Computed values

* GaN (gallium nitride), H_{i}–S_{N} complex, total magnetic moment 0 μB for q = +2 and 1 μB for q = +1: HSE06 + one-dimensional multiphonon theory (remark: one charge is never the lowest (negative U); the pair isn't bound at some charges; from an extrapolated curve; such values missed their lab check badly, and real capture can be far faster) direct multiphonon electron capture cross-section at 150 K, charge state +2 2.2e-14 cm²
* Si (silicon), Se_{Si}–Pt_{Si} complex, total magnetic moment 1 μB for q = +1 and 2 μB for q = 0: HSE06 + one-dimensional multiphonon theory (remark: the spin is unsure; from an extrapolated curve; other routes probably dominate; such values missed their lab check badly, and real capture can be far faster) σp(T = 150 K) for direct multiphonon capture of a hole at a defect of charge 0 1.1e-24 cm², σp(T = 450 K) for direct multiphonon capture of a hole at a defect of charge 0 3.9e-20 cm², hole trapping coefficient at 300 K via direct multiphonon emission, trap charge state 0 prior to capture 1.1e-14 cm³/s, activation energy of the hole capture cross section near 300 K for charge state 0 0.26 eV